Computed values

1. Nb2SnS (Imm2): GGA-PBEsol average DOS within approximately ±0.2 eV of the Fermi level 0.420 states/eV per atom, Fermi velocity averaged over the Fermi surface 3.425 10⁵ m/s
2. Sb2FeGaO6 (R3), under biaxial strain of -4.5% in the (0001) plane, other dimensions fixed: GGA-PBE largest on-site spin moment 3.912 μ_B, elastic strain energy 44.74 meV atom⁻¹, half-trace of the in-plane stress tensor (compression negative) -12.94 GPa
3. Y6TaNbO14 (C2/m), ε_biax = -1.5% in the (010) plane: GGA-PBE lattice constant a 10.38 Å, b 7.545 Å, unit-cell parameter c 7.396 Å, density 5.913 g/cm³, mean nearest-neighbour (NN) spacing 2.098 Å, shortest Y–neighbor distance in the first coordination shell 2.207 Å
4. TeSe (C2), C2-ordered, unlike-pair fraction 33%: GGA-PBE (remark: doubtful: it includes the strain energy of another functional's geometry) total energy minus that of the C2 configuration in which 100% of pairs are unlike 31.45 meV atom⁻¹
5. ScIn3N4 (P3m1): r²SCAN (remark: doubtful: it includes the strain energy of another functional's geometry) formation enthalpy -0.5 eV atom⁻¹
6. Cd2SbBr (P3m1): SevenNet-0 (machine-learned potential) incompressibility 29 GPa
7. InGa2N3 (Cm): HSE06@PBE theoretical band gap 1.8 eV
8. Sr2TaSnO6 (P4/mmm), at 2.5 gigapascals: GGA-PBE theoretical band gap 0.0 eV
9. Cr3Mn3Zn2C2 (P-4m2), ε_biax = -0.75% in the (110) plane: GGA-PBEsol net spin moment 1.1 μ_B/atom
10. InGa3Al2N6 (P3m1): HSE06@PBE theoretical direct gap E_g,dir 2.191 eV
11. Cd2ZnSSe2 (Cm), +1% biaxial strain in the (100) plane: HSE06@PBE (remark: doubtful: the k-mesh, or the interpolation on it, may be too coarse) theoretical direct gap E_g,dir 1.611 eV
12. Co6PtNi (P-6m2), uniaxial [0001] strain of +1.6%, laterally clamped: GGA-PBEsol mean nearest-neighbour (NN) spacing 2.463 Å, shortest Pt–neighbor distance in the first coordination shell 2.516 Å, longest Pt bond length in the first coordination shell 2.550 Å